DFT results

| Compound | Symmetry | Method | ωp [eV] | Square root of the mean-square Fermi velocity [×10⁵ m/s] | ρλ [×10⁻¹⁶ Ω m²] | min. plasma freq. [eV] | Maximum plasma frequency [eV] | ρλ product along the best axis [×10⁻¹⁶ Ω m²] |
|---|---|---|---|---|---|---|---|---|
| Lu3Tl5 | Cmcm | DFT-r2SCAN | 3.78 | 5.54 | 20.2 | 3.59 | 4.08 | 18.3 |
| Mn3Fe13 | No. 38 | DFT-r2SCAN | 3.64 | 2.91 | 13.7 | 3.45 | 3.86 | 12.9 |
| Ti3Pt4 | No. 148 | DFT-r2SCAN | 2.35 | 2.29 | 21.6 | 2.10 | 2.79 | 16.0 |
| Ba2CuSi | No. 38 | DFT-r2SCAN | 3.06 | 4.11 | 21.9 | 1.75 | 4.68 | 9.55 |
| Mg3Ir2CuIn3 | No. 189 | DFT-r2SCAN | 4.82 | 6.35 | 14.4 | 4.39 | 5.03 | 14.4 |
| MgZn6Ga2 | No. 71 | DFT-r2SCAN | 7.72 | 11.0 | 9.58 | 7.43 | 8.23 | 8.35 |
| TaMo4 | I4/mmm | DFT-r2SCAN | 6.34 | 8.12 | 10.5 | 6.02 | 6.50 | 10.3 |
| V3GaN | No. 63 | DFT-r2SCAN | 2.11 | 2.06 | 24.9 | 1.72 | 2.41 | 19.7 |